Calculated properties

| Compound | Theory | Remark | Result |
|---|---|---|---|
| ThP (100)/Cr (100) | r²SCAN+rVV10 | - | W_sep 2.27 J m-2; shortest distance across the interface 2.49 Å; ΔΦ (ThP relative to Cr) -0.93 eV |
| Ti (0001)/BN (110) (zinc blende type) stack | r²SCAN+rVV10 | this method failed its lab check | W_sep 3.65 J m-2; Wad (capped at 2γ_metal) 3.65 J m-2; contact angle θ 59 degrees |
| tetragonal ZrO2 (100)/Bi2Se3O10 (100) | r²SCAN+rVV10 | - | W_sep 1.00 J m-2; shortest distance across the interface 1.74 Å; interface dipole -1.59 eV |
| Y3Ge4 (001)/MgSiN2 (010) | r²SCAN+rVV10 | this method failed a lab check: work of separation | W_sep 1.59 J m-2 |
| ScSe (100)/Ba2Nb5O9 (001) | r²SCAN+rVV10 | - | W_sep 1.20 J m-2; shortest distance across the interface 2.14 Å; ΔΦ (ScSe relative to Ba2Nb5O9) 0.43 eV |
| CuTe (001)/4H SiC (10-10) | r²SCAN+rVV10 | this method failed a lab check: work of separation | W_sep 0.63 J m-2 |
| Cmce KO(110) on 6H SiC(10-10) | r²SCAN+rVV10 | - | W_sep 1.64 J m-2; shortest distance across the interface 1.73 Å; interface dipole -3.95 eV |
| PbS (110)/PrAlO3 (11-20) | r²SCAN+rVV10 | - | W_sep 1.03 J m-2; shortest distance across the interface 2.31 Å; interface dipole -0.49 eV |
| I4/mmm In(101) on P-6m2 WN(0001) | r²SCAN+rVV10 | - | W_sep 3.21 J m-2; shortest distance across the interface 2.71 Å; ΔΦ (In relative to WN) -1.30 eV |
| AlP (110)/InGaN2 (100) [wurtzite (11-20)] | r²SCAN+rVV10 | - | W_sep 1.66 J m-2; shortest distance across the interface 1.81 Å; interface dipole 1.37 eV |
| Pt2B (0001)/SrTe (100) | r²SCAN+rVV10 | this method failed a lab check: work of separation | W_sep 1.43 J m-2 |
| Cu (111)/MnP-type NiSi (111) stack | r²SCAN+rVV10 | - | W_sep 3.09 J m-2; Wad (capped at 2γ_metal) 3.09 J m-2; contact angle θ 48 degrees; interfacial separation 1.70 Å |